1. orthorhombic Hg6K (space group Pnma): r²SCAN mean atoms-in-molecules (AIM) charge on K 0.81 e, mean atoms-in-molecules (AIM) charge on Hg -0.13 e
2. trigonal FePO4: r²SCAN+U mean atoms-in-molecules (AIM) charge on Fe 1.98 e, mean atoms-in-molecules (AIM) charge on P 3.90 e, mean atoms-in-molecules (AIM) charge on O -1.47 e
3. CeNCl (space group P4/nmm): r²SCAN mean atoms-in-molecules (AIM) charge on Ce 2.11 e, mean atoms-in-molecules (AIM) charge on N -1.37 e, mean atoms-in-molecules (AIM) charge on Cl -0.74 e
4. rhombohedral Pd6La2GeB (space group R-3m): r²SCAN mean atoms-in-molecules (AIM) charge on La 1.62 e, mean atoms-in-molecules (AIM) charge on Pd -0.54 e, mean atoms-in-molecules (AIM) charge on Ge -0.17 e, mean atoms-in-molecules (AIM) charge on B 0.15 e
5. Sr8AuIn2 (space group C2/m): r²SCAN mean atoms-in-molecules (AIM) charge on Sr 1.08 e, mean atoms-in-molecules (AIM) charge on Au -2.96 e, mean atoms-in-molecules (AIM) charge on In -2.85 e
6. orthorhombic PtNi2S4 (space group Imma): r²SCAN mean atoms-in-molecules (AIM) charge on Ni 0.69 e, mean atoms-in-molecules (AIM) charge on Pt 0.52 e, mean atoms-in-molecules (AIM) charge on S -0.48 e
7. orthorhombic ScY3 (space group Cmcm): r²SCAN mean atoms-in-molecules (AIM) charge on Y 0.22 e, mean atoms-in-molecules (AIM) charge on Sc -0.46 e
8. monoclinic Y2GeS5 (space group P2_1/c): r²SCAN mean atoms-in-molecules (AIM) charge on Y 2.06 e, mean atoms-in-molecules (AIM) charge on Ge 1.42 e, mean atoms-in-molecules (AIM) charge on S -1.11 e